{"formula": "cubic Sr₂YRhO₆", "sg": "Fm3̄m, no. 225", "xc": "DFT-r2SCAN", "magnetisation [T]": 0.17, "spin polarisation at Fermi level [%]": -100}
{"formula": "tetragonal Mn₂Ir₅GeB₂", "sg": "P4/mbm, no. 127", "xc": "DFT-r2SCAN", "field gradient Vzz (Mn) [×10²¹ V/m²]": 1.87, "field gradient's asymmetry (Mn)": 0.92, "quadrupole coupling size (Mn) [MHz]": 15.0, "highest NQR line (Mn) [MHz]": 4.01, "field gradient Vzz (Ge) [×10²¹ V/m²]": 8.73, "field gradient's asymmetry (Ge)": 0.00}
{"formula": "monoclinic Ac₄RhPtBr₂", "sg": "P2/m, no. 10", "xc": "r2SCAN+rVV10", "states at the Fermi level [per eV per atom]": 0.52}
{"formula": "Sc9Ga3O2", "sg": "P-3m1", "xc": "DFT-r2SCAN", "field gradient Vzz (O) [×10²¹ V/m²]": -0.04}